According to r²SCAN's bands fitted to HSE06's (with spin-orbit coupling), CaSnBi2 in I-42d (temperature: 300, bands: hse06, doping: 20) has a signed HSE06+SOC energy gap of the underlying bands (negative = overlap) of 0.17 eV. At the r²SCAN's bands fitted to HSE06's (with spin-orbit coupling) level, In1 Sc1 Se2 in R-3m, No. 166 (temperature: 600, bands: hse06, doping: 19) shows a signed HSE06+SOC energy gap of the underlying bands (negative = overlap) of 0.44 eV. At the r²SCAN's bands fitted to HSE06's (with spin-orbit coupling) level, HgSnS in P21/m shows a signed HSE06+SOC energy gap of the underlying bands (negative = overlap) of -0.13 eV. According to r²SCAN's bands fitted to HSE06's (with spin-orbit coupling), Al2Si5As2 in P3m1 has a signed HSE06+SOC energy gap of the underlying bands (negative = overlap) of 0.29 eV. At the r²SCAN's bands fitted to HSE06's (with spin-orbit coupling) level, S1 Te1 Tl2 in Fmmm, No. 69 (temperature: 300, bands: hse06, doping: 20) shows a signed HSE06+SOC energy gap of the underlying bands (negative = overlap) of 0.28 eV. At the r²SCAN's bands fitted to HSE06's (with spin-orbit coupling) level, CsMgBr3 in Pm-3m (temperature: 600, bands: hse06, doping: 21) shows a signed HSE06+SOC energy gap of the underlying bands (negative = overlap) of 3.69 eV. At the r²SCAN's bands fitted to HSE06's (with spin-orbit coupling) level, As1 P1 Pt1 in P213, No. 198 (temperature: 600, bands: hse06, doping: 21) shows a signed HSE06+SOC energy gap of the underlying bands (negative = overlap) of 1.10 eV. According to r²SCAN's bands fitted to HSE06's (with spin-orbit coupling), Sb1 Y1 in P-6m2, No. 187 has a signed HSE06+SOC energy gap of the underlying bands (negative = overlap) of -0.06 eV.